First-principles data

| Crystal | Space group | System | Functional | Remark | Net moment [μB per atom] |
|---|---|---|---|---|---|
| Au2Ti | - | (001) surface slab, about 13 Å thick, with Hg for the outermost Au | WC | doubtful | 0.17 |
| MnFe2Co | P4mm | - | DFT-r2SCAN | - | 2.65 |